First-principles data

[r²SCAN molecular dynamics] ordered Si0.5Ge0.5 in F-43m, No. 216, PKA on the Si sublattice, bonded to 4 Ge, 144-atom cell at 0 K, kicked along [-1 -0.72 0.65], 11° from pointing at a bonded neighbour, on a line that passes 0.5 Å from the Ge atom 2.4 Å ahead (remark: not checked against measurements): stored energy E_stored of the relaxed displacement damage from a primary knock-on atom of 20.6 eV = 6.91 eV
[RPBE on r²SCAN geometries] Ge in Fd-3m, No. 227, PKA on the Ge sublattice, bonded to 4 Ge, 144-atom cell at 0 K, kicked along [-1 -0.52 -0.09], 43° from pointing at a bonded neighbour, on a line that passes 1.2 Å from the Ge atom 3.8 Å ahead, one trajectory after a recoil of 17.2 eV (remark: not checked against measurements): excess energy of the relaxed damaged cell over the undamaged cell = 4.58 eV
[PBEsol on r²SCAN geometries] SiC in F-43m, recoiling C atom, bonded to 4 Si, 184-atom cell at 0 K, kicked about 3° off [111], 68° from pointing at a bonded neighbour, on a line that passes 1.6 Å from the Si atom 3.2 Å ahead, one trajectory after a recoil of 20.6 eV (remark: not checked against measurements): excess energy of the relaxed damaged cell over the undamaged cell = 5.80 eV
[r²SCAN] MgO in Fm-3m, No. 225, PKA on the Mg sublattice, bonded to 6 O, 184-atom cell at 0 K, kicked along [-0.03 0.87 1], 41° from pointing at a bonded neighbour, on a line that passes 0.2 Å from the Mg atom 3.0 Å ahead, one trajectory after a recoil of 39.1 eV (remark: not checked against measurements; may depend on the cell's size, as an interstitial ended nearer an image of its vacancy): excess energy of the relaxed damaged cell over the undamaged cell = 9.89 eV